one Nb atom on free-standing monolayer 1H-MoSe2 with one Mo vacancy, where it lands, in a periodic sheet of 80 atoms | HSE06+rVV10 on r2SCAN+rVV10 geometries | highest occupied molecular orbital (HOMO) energy with respect to the vacuum on the atom's side of the sheet -5.80 eV | lowest unoccupied molecular orbital (LUMO) energy with respect to the vacuum on the atom's side of the sheet -5.41 eV
single Ir atom on freestanding monolayer 1H-WS2 with an O_S substitutional defect in the upper face, relaxed adsorption geometry, approach from above, periodic sheet of 81 atoms | r2SCAN+rVV10 | highest occupied molecular orbital (HOMO) energy with respect to the vacuum on the atom's side of the sheet -5.33 eV | lowest unoccupied molecular orbital (LUMO) energy with respect to the vacuum on the atom's side of the sheet -4.76 eV
lone molybdenum (Mo) atom on free-standing monolayer hexagonal BN with a single B vacancy whose 3 surrounding atoms are O-substituted, adsorption geometry, 71-atom sheet under periodic boundary conditions | r2SCAN+rVV10 | highest occupied molecular orbital (HOMO) energy with respect to the vacuum on the atom's side of the sheet -3.90 eV | lowest unoccupied molecular orbital (LUMO) energy with respect to the vacuum on the atom's side of the sheet -1.47 eV
one Ti atom on free-standing pristine monolayer 1H-MoS2, at 4% biaxial tension, adsorption geometry, 81-atom sheet under periodic boundary conditions | HSE06+rVV10 on r2SCAN+rVV10 geometries (remark: the spin state depends on the k-mesh) | highest occupied molecular orbital (HOMO) energy with respect to the vacuum on the atom's side of the sheet -4.58 eV | lowest unoccupied molecular orbital (LUMO) energy with respect to the vacuum on the atom's side of the sheet -4.08 eV
one Sb atom on defect-free freestanding single-layer 1T-HfS2, adsorption geometry, 48-atom sheet under periodic boundary conditions | HSE06+rVV10 on r2SCAN+rVV10 geometries | highest occupied molecular orbital (HOMO) energy with respect to the vacuum on the atom's side of the sheet -5.84 eV | lowest unoccupied molecular orbital (LUMO) energy with respect to the vacuum on the atom's side of the sheet -4.65 eV
one hafnium atom on free-standing monolayer 1H-WS2 with a vacancy of one tungsten and all its six sulfur neighbours, adsorption geometry, 74-atom sheet under periodic boundary conditions | r2SCAN+rVV10 | highest occupied molecular orbital (HOMO) energy with respect to the vacuum on the atom's side of the sheet -5.59 eV | lowest unoccupied molecular orbital (LUMO) energy with respect to the vacuum on the atom's side of the sheet -5.32 eV
one Au atom on free-standing monolayer 1H-MoTe2 with one Te vacancy in the upper face, where it lands from above, in a periodic sheet of 62 atoms | r2SCAN+rVV10 | highest occupied molecular orbital (HOMO) energy with respect to the vacuum on the atom's side of the sheet -4.63 eV | lowest unoccupied molecular orbital (LUMO) energy with respect to the vacuum on the atom's side of the sheet -4.25 eV
single W atom on suspended single-layer 1T-PtS2 with one V_S in the top face, relaxed adsorption geometry, approach from above, periodic sheet of 47 atoms | r2SCAN+rVV10 | highest occupied molecular orbital (HOMO) energy with respect to the vacuum on the atom's side of the sheet -5.64 eV | lowest unoccupied molecular orbital (LUMO) energy with respect to the vacuum on the atom's side of the sheet -5.06 eV